Simulation summary

With PBEsol, we obtain for perovskite-type LaRh<sub>3</sub>B an electronic density of states near the Fermi level (within about 0.2 eV) of 0.713 states/eV per atom.
With rev-vdW-DF2, we obtain for BC<sub>2</sub>N (P222<sub>1</sub>, #17) (-2.4% biaxial strain in (010), no Poisson relaxation) (remark: doubtful: it includes the strain energy of another functional's geometry) a strain energy of 32.65 meV/atom.
Calculations on Pb<sub>3</sub>AsPO<sub>8</sub> (R3m, #160) with vdW-DF-cx (remark: doubtful: it includes the strain energy of another functional's geometry) yield a ΔH<sub>f</sub> of -1.61 eV/atom.
With PET-OMAD-S (machine-learned potential), we obtain for AuScSe2 (P3m1) (+1.2% biaxial strain in the (11-20) plane) a volume of 25.4 Å³ per atom.
With PET-OMat-S (machine-learned potential), we obtain for Cd<sub>3</sub>HgZn<sub>2</sub>S<sub>6</sub> (Cm, #8) (remark: without LO-TO splitting) a highest Γ-point phonon frequency of 297 cm^-1.
Calculations on Ag₂ZnGeS₄ (No. 82) (biaxially strained by +0.75% in the (001) plane) with GLLB-SC yield a calculated lowest direct bandgap of 2.031 eV. Experimentally, unstrained Ag2ZnGeS4 (tetragonal, I-42m) has a band gap of 2.5 eV.
Calculations on Ti6AlSiC4 (P-6m2) with SCAN yield an electronic density of states near the Fermi level (within about 0.4 eV) of 0.294 states/eV per atom.
Calculations on InGaNSb (Pmm2, #25) with PBEsol yield an electronic density of states near the Fermi level (within about 0.2 eV) of 0.291 states/eV per atom and a mean Fermi speed of 7.401 10⁵ m/s.
With GFN1-xTB (tight binding), we obtain for PbGe9 (Imm2) (-3% uniaxial strain along [100]) an electronic density of states near the Fermi level (within about 0.2 eV) of 0.070 states/eV per atom, a strain energy of 5.739 meV/atom and an axial stress under uniaxial loading (tensile positive) of -2.377 GPa.
With PBEsol, we obtain for Si<sub>2</sub>CGe (P3m1, #156) (+1.5% [1-100] uniaxial strain) a volume of 15.0 Å³ per atom.
With MACE-MPA-0 (machine-learned potential), we obtain for LaLuTaNbO<sub>8</sub> (P2, #3) ((010) biaxial strain, ε = -1%) a volume of 13.1 Å³ per atom.
With r2SCAN, we obtain for LiBiV4O12 (P-1) (at 7.5 GPa) a calculated E<sub>g</sub> of 1.52 eV.
With vdW-DF-cx, we obtain for In2PSb (P-4m2) a calculated E<sub>g</sub> of 0.00 eV.
Calculations on NiAl<sub>7</sub> (C2/m, #12) (-2.25% biaxial strain in (001), no Poisson relaxation) with PBE yield a calculated E<sub>g</sub> of 0.00 eV.
Calculations on Ba<sub>8</sub>NBi<sub>4</sub>F (C2/m, #12) (+1% [001] uniaxial strain) with AM05 yield a strain energy of 0.653 meV/atom and an axial stress under uniaxial loading (tensile positive) of 0.543 GPa.
With r2SCAN+D3(BJ), we obtain for YSc2Ga2N5 (Imm2) (+1.6% uniaxial strain along [001], other dimensions held) a conduction-band effective mass of 0.36 m_e.
With PET-OMAD-S (machine-learned potential), we obtain for TaTiRu<sub>2</sub>Rh<sub>2</sub>Co<sub>2</sub> (Pmmm, #47) ((001) biaxial strain, ε = -1.2%) a strain energy of 4.847 meV/atom and a mean in-plane stress (negative in compression) of -5.031 GPa.
Calculations on Ga2AlN3 (P3m1) (-1.5% biaxial strain in the (0001) plane) with PBEsol yield a harmonic average of the effective mass of holes over crystal directions of 0.600 m_e, a strain energy of 7.183 meV/atom and a mean in-plane stress (negative in compression) of -6.954 GPa.
With rev-vdW-DF2, we obtain for Al<sub>2</sub>Ga<sub>3</sub>N<sub>3</sub>P<sub>2</sub> (R3m, #160) a ΔH<sub>f</sub> of -0.44 eV/atom.
Calculations on CoPdSn<sub>4</sub> (P4/mmm, #123) (lattice parameters set to CoNiSn<sub>4</sub> values) with RPBE yield a calculated E<sub>g</sub> of 0.00 eV.
With PBEsol, we obtain for Mo<sub>6</sub>Cu<sub>7</sub> (R-3m, #166) ((0001) biaxial strain, ε = +2%) a volume of 13.3 Å³ per atom.
Calculations on Na3CrCo2O6 (C2/m) with PBE+U yield a unit-cell parameter a of 5.110 Å, a lattice constant b of 8.852 Å, a c-axis lattice parameter of 5.573 Å and an angle between the a and c axes of the conventional cell of 107.8 deg.
With PBE, we obtain for Ti3VSi2Ge2 (Pmmm) an electronic density of states near the Fermi level (within about 0.2 eV) of 0.678 states/eV per atom.
Calculations on LaTaO<sub>4</sub> (lanthanum tantalate) (P-4m2, #115) with revPBE (remark: doubtful: it includes the strain energy of another functional's geometry) yield a ΔH<sub>f</sub> of -2.67 eV/atom.